DFT results

compound & space group & system & functional & remark & result \\
\hline
Sc3Ru2Au & P4/mmm & - & r²SCAN+SOC & - & density of states within about 0.2 eV of the Fermi level 0.352 states/eV per atom \\
Hf2TiMoSi2 & P21/m & (010) surface, 10.5 Å film & DFT (PBEsol) & - & density of states within about 0.2 eV of the Fermi level 0.812 states/eV per atom \\
(1 0 1)-oriented TaRh surface & P4/mmm & film 18.2 angstroms in thickness & DFT (PBEsol) & - & density of states within about 0.2 eV of the Fermi level 0.753 states/eV per atom \\
CoAu2Zn5 & I4/mmm & - & r²SCAN+rVV10 & - & density of states within about 0.2 eV of the Fermi level 0.352 states/eV per atom \\
(0 1 0)-oriented IrSi surface & P21/c & film 6.8 angstroms in thickness & r²SCAN+SOC & - & density of states within about 0.2 eV of the Fermi level 0.311 states/eV per atom \\
(1 0 0)-oriented CaPdAuGa2 surface & P4/nmm & film 6.3 angstroms in thickness & hybrid DFT (HSE06) & doubtful & density of states within about 0.2 eV of the Fermi level 0.335 states/eV per atom \\
Sr3BiS4 & I4/mmm & (100) surface, 15.0 Å film & hybrid DFT (HSE06) & - & density of states within about 0.2 eV of the Fermi level 0.085 states/eV per atom \\
(0 1 0)-oriented Sc3NiCu2 surface & Cmmm & film 6.7 angstroms in thickness & DFT (r2SCAN) & - & density of states within about 0.2 eV of the Fermi level 0.735 states/eV per atom \\
(1 0 0)-oriented BaIrNiAs2 surface & I-4m2 & film 8.0 angstroms in thickness & rev-vdW-DF2 & - & density of states within about 0.2 eV of the Fermi level 0.576 states/eV per atom \\
HfTi2Se6 & P-31m & - & rVV10 & - & density of states within about 0.2 eV of the Fermi level 0.274 states/eV per atom; shear modulus (Hill average) 22.66 GPa; Young's modulus (Hill average) 56.55 GPa; elastic constant C11 108.2 GPa; elastic constant C12 26.24 GPa; elastic constant C13 15.15 GPa \\
(1 1 0)-oriented Nb5Mo surface & P4/mmm & film 9.2 angstroms in thickness & SOGGA & - & density of states within about 0.2 eV of the Fermi level 1.175 states/eV per atom \\
NiPo & P63/mmc & - & DFT (r2SCAN) & - & density of states within about 0.2 eV of the Fermi level 0.559 states/eV per atom; mean Fermi velocity 5.669 10⁵ m/s \\
(1 0 0)-oriented YbNi2Si2 surface & I4/mmm & film 5.8 angstroms in thickness & hybrid DFT (HSE06) & - & density of states within about 0.2 eV of the Fermi level 0.391 states/eV per atom \\
Hf4ZrSe8Te2 & Cm & sheet, 2 layers & rVV10 & - & density of states within about 0.2 eV of the Fermi level 0.149 states/eV per atom \\
(1 1 0)-oriented Ir4Co surface & I4/m & film 4.2 angstroms in thickness & DFT (PBEsol) & - & density of states within about 0.2 eV of the Fermi level 1.839 states/eV per atom; spin polarisation near the Fermi level -12.97 %; largest spin moment on one atom 1.125 μB \\
CaAu4Ag2 & I4/mmm & - & DFT (LDA) & - & density of states within about 0.2 eV of the Fermi level 0.322 states/eV per atom \\